At the rev-vdW-DF2 level, the reaction W(CH3)6* → W(CH3)5* + CH3* on Si-terminated tetragonal WSi2(112) precovered with 4.8 CH3 per nm² (surface cell area 1.24 nm²) (remark: the layer rearranges into a higher form than its reference, and a lower one may exist) shows a W-C separation at the saddle point for the dissociating bond of 2.37 angstrom, a transition-state imaginary-mode wavenumber with immobile slab atoms, sign dropped of 412 cm^-1, a Bader charge on the adsorbate in the transition state (net) of -0.08 e and a ZPE correction to the forward barrier of -0.04 eV.